Simulation summary

crystal & space group & system & method & remark & result \\
\hline
orthorhombic ordered TiGe0.5Si1.5 & C2221 & - & DFT-r2SCAN & - & maximum phonon energy 52 meV \\
orthorhombic ScIn2S4 & Imma & - & DFT-r2SCAN & - & rms vibrational amplitude of S in the a direction at 298 K 0.107 Å; b-axis RMS displacement of S at 298 K 0.122 Å; √⟨u_c²⟩ of S at 298 K 0.114 Å \\
defect chalcopyrite mercury thiogallate & - & CB electrons & r²SCAN with spin–orbit coupling & - & maximum power factor divided by relaxation time at 300 K 1.9 ×10¹⁰ W/(m K² s); maximum power factor divided by relaxation time at 600 K 5.2 ×10¹⁰ W/(m K² s); maximum power factor divided by relaxation time at 900 K 13 ×10¹⁰ W/(m K² s) \\
orthorhombic dicobalt silicide & - & - & DFT-r2SCAN & - & average on-site IFC (Co) 198 N/m; average on-site IFC (Si) 188 N/m \\
monoclinic sodium zinc phosphate & P21/c & - & DFT-r2SCAN & without LO-TO splitting & maximum zone-center phonon frequency (no LO-TO splitting) 1150 cm⁻¹ \\
monoclinic Li4(OH)3Cl & P21/m & CB electrons & HSE06 with spin–orbit coupling & - & maximum power factor divided by relaxation time at 300 K 3.2 ×10¹⁰ W/(m K² s); maximum power factor divided by relaxation time at 600 K 9.0 ×10¹⁰ W/(m K² s); maximum power factor divided by relaxation time at 900 K 16 ×10¹⁰ W/(m K² s) \\
monoclinic bismuth sulfide & C2/m & - & r²SCAN and r²SCAN+rVV10 & - & highest polar longitudinal optical phonon frequency 290 cm⁻¹ \\
triclinic MnIn2GaO6 & P1 & - & r²SCAN+U and HSE06 & signs depend on the cell's orientation & piezoelectric constant d31 -1.0 pC/N; piezoelectric constant d32 2.4 pC/N; piezoelectric constant d33 -8.3 pC/N; piezoelectric constant d34 -8.4 pC/N; piezoelectric constant d35 -3.0 pC/N; piezoelectric constant d36 -0.5 pC/N \\
rhombohedral Y6PtO12 & R-3 & at T = 600 K & DFT-r2SCAN & - & frequency at which the normalised accumulated lattice thermal conductivity reaches 50% 64 cm⁻¹; frequency at which the normalised accumulated lattice thermal conductivity reaches 90% 208 cm⁻¹ \\
monoclinic LaCuSe2 & P2/m & - & r²SCAN+rVV10 & - & rms vibrational amplitude of Se in the a direction at 298 K 0.095 Å; b-axis RMS displacement of Se at 298 K 0.098 Å; √⟨u_c²⟩ of Se at 298 K 0.103 Å \\
monoclinic AgVO(AsO4) & C2/c & - & DFT-HSE06 & - & high-frequency dielectric constant 4.97; refraction index 2.23; birefringence 0.476; electronic zero-frequency reflectivity R(0) 0.145; electronic dipole polarizability 13.0 Å³ per formula unit \\
chalcopyrite ZnSnP2 & I-42d & holes & HSE06 with spin–orbit coupling & - & Seebeck coefficient at 300 K and a carrier concentration of 1e+18 cm⁻³ 494 μV K⁻¹; Seebeck coefficient at 300 K and a carrier concentration of 1e+19 cm⁻³ 301 μV K⁻¹; Seebeck coefficient at 300 K and a carrier concentration of 1e+20 cm⁻³ 139 μV K⁻¹; Seebeck coefficient at 300 K and a carrier concentration of 1e+21 cm⁻³ 41 μV K⁻¹ \\